DFT results

Formula	System	Functional	Remark	Result
bare CoSi2(111), ending in a Si-Co-Si trilayer	In atom (in CH3In; bonded to C, and to 3 Si and 3 Co of the surface) of reacted InMe3 (split into CH3In (on Co and Si), CH3 (on Co and Si) and CH3 (on Si)), coverage 0.91 per nm²	r2SCAN ΔSCF on r2SCAN+rVV10 geometries	not checked against measurements; other products may be lower	work-function-corrected In 3d5/2 core-level shift relative to In bonded to 3 C in gaseous InMe3 (adsorbate-free surface Φ added) -1.28 eV; initial-state part of the In 3d5/2 shift (relative to In bonded to 3 C in gaseous InMe3, after adding the adsorbate-free surface's work function) 1.70 eV; final-state (screening) part of the In 3d5/2 shift (relative to In bonded to 3 C in gaseous InMe3, after adding the adsorbate-free surface's work function) -2.98 eV
OH/H-terminated Si(100)-(2×1) (one of each per dimer, all OH on the same side of the dimer row)	In atom (bonded to 3 Cl, and to O of the surface) of intact adsorbed InCl3, areal coverage of 0.85 per square nanometer	r2SCAN ΔSCF on r2SCAN+rVV10 geometries	not checked against measurements; the surface is metastable, as it has a lower form; less sure, as electrons probably drifted into a level that the hole pulls down	In 3d5/2 core-level shift with respect to In bound to 3 Cl atoms in gaseous InCl$_{3}$ -2.85 eV; screening contribution to the In 3d5/2 binding energy shift with respect to In bound to 3 Cl atoms in gaseous InCl$_{3}$ -1.50 eV